DFT results

Calculations on cubic RhSSb (#198) with DFT-r2SCAN yield a phonon cutoff frequency of 347 cm^-1, a DOS-weighted average phonon frequency ω_av of 213 cm^-1, an equivalent Debye temperature for the first phonon frequency moment of 409 K, a maximum phonon gap width Δω_max of 31 cm^-1, a zero-point energy of 39.6 meV per atom and a constant-volume specific heat capacity at 298 K of 0.265 kJ/(kg K).

With DFT-r2SCAN, we obtain for cubic Cu13Ge3S16W (#218) a phonon cutoff frequency of 434 cm^-1, a DOS-weighted average phonon frequency ω_av of 208 cm^-1, an equivalent Debye temperature for the first phonon frequency moment of 399 K, a maximum phonon gap width Δω_max of 50 cm^-1, a zero-point energy of 38.7 meV per atom and a constant-volume specific heat capacity at 298 K of 0.427 kJ/(kg K).

With DFT-r2SCAN, we obtain for rhombohedral HfNb3O6 (#148) a phonon cutoff frequency of 801 cm^-1, a DOS-weighted average phonon frequency ω_av of 360 cm^-1, an equivalent Debye temperature for the first phonon frequency moment of 690 K, a maximum phonon gap width Δω_max of 21 cm^-1, a zero-point energy of 66.9 meV per atom and a constant-volume specific heat capacity at 298 K of 0.346 kJ/(kg K).

Calculations on G-La2Si2O7 (P21/c) with DFT-r2SCAN yield a phonon cutoff frequency of 1123 cm^-1, an ω_LO,max at Γ of 1123 cm^-1, a DOS-weighted average phonon frequency ω_av of 428 cm^-1, an equivalent Debye temperature for the first phonon frequency moment of 820 K, a maximum phonon gap width Δω_max of 152 cm^-1 and a zero-point energy of 79.5 meV per atom.

Calculations on orthorhombic GeNiPt2 (#69) with DFT-r2SCAN (remark: may be too low, without LO-TO splitting) yield a phonon cutoff frequency of 248 cm^-1.

Calculations on hexagonal MnOS6Y4 (#186) with DFT-r2SCAN yield a phonon cutoff frequency of 462 cm^-1 and an ω_LO,max at Γ of 462 cm^-1.

Calculations on triclinic CaO5Sn2 (#2) with DFT-r2SCAN yield a phonon cutoff frequency of 743 cm^-1, an ω_LO,max at Γ of 743 cm^-1, a DOS-weighted average phonon frequency ω_av of 353 cm^-1, an equivalent Debye temperature for the first phonon frequency moment of 677 K, a maximum phonon gap width Δω_max of 0 cm^-1 and a zero-point energy of 65.6 meV per atom.

With r2SCAN+rVV10, we obtain for triclinic CoGd7I12 (#1) (remark: may be too low, without LO-TO splitting) a phonon cutoff frequency of 231 cm^-1.